{"compound": "BaCoGa6", "space_group": "P4/mmm", "system": "Ni substituting for Co, 1 in 4", "method": "DFT (r2SCAN)", "energy of substitution [eV]": -0.86}
{"compound": "Sc2GeTe", "space_group": "R-3m", "method": "DFT (LDA)", "near-Fermi-level density of states (DOS, window half-width ≈ 0.4 eV) [states/eV per atom]": 0.252}
{"compound": "Zr3PAs", "space_group": "Cmcm", "method": "hybrid DFT (HSE06)", "mean atomic volume [Å^3/atom]": 20.0}
{"compound": "MgZn2SeTe2", "space_group": "P3m1", "system": "neutral native Zn interstitial, relative to the pure elements, supercell of 24 atoms", "method": "LAK", "remark": "doubtful: it includes the strain energy of another functional's geometry", "formation energy [eV]": 2.78}
{"compound": "strontium copper oxide SrCu2O3", "space_group": "Cmmm", "system": "Ti replacing Sr, sublattice concentration 1/6", "method": "DFT (r2SCAN)", "spin polarization P close to the Fermi level [%]": -37.69, "maximum site-projected spin moment [Bohr magnetons]": 0.576}
{"compound": "Mg7Sc", "space_group": "Fm-3m", "system": "Hf substituting for Sc, 1 in 8", "method": "DFT-PBEsol", "energy of substitution [eV]": 0.73}
{"compound": "magnesium vanadium iodide MgVI4", "space_group": "P2/m", "system": "atomically thin sheet, 1 monolayer", "method": "DFT (LDA)", "calculated band gap Eg [eV]": 0.83}
{"compound": "Cu2HgGeS2Se2 (110)", "space_group": "Fmm2", "system": "11.2 Å thin film", "method": "DFT-PBEsol", "E_vac − EF [eV]": 5.21}
{"compound": "Sn5SSe4 (100)", "space_group": "C2/m", "system": "6.0 Å thin film", "method": "HSE12", "CBM depth below vacuum [eV]": 3.99}
{"compound": "ScAlO3 perovskite", "space_group": "Pnma", "system": "Co replacing Sc, sublattice concentration 1/8", "method": "GW (G₀W₀@r2SCAN)", "calculated ε(lowest unoccupied) − ε(highest occupied) [eV]": 2.777}
{"compound": "IrCu", "system": "(110) film, about 8 Å thick ({110} on the underlying tetragonal axes)", "method": "DFT-PBEsol", "near-Fermi-level density of states (DOS, window half-width ≈ 0.2 eV) [states/eV per atom]": 1.107}
{"compound": "Mg-Zr-Rh-In compound MgZrRhIn", "space_group": "F-43m", "system": "(110)-oriented surface, 11.6 Å thin film", "method": "DFT (r2SCAN)", "average nearest-neighbor distance ⟨dNN⟩ [Å]": 2.719, "slab thickness between the outermost nuclei [Å]": 11.22, "shortest nearest-neighbor distance [Å]": 2.582}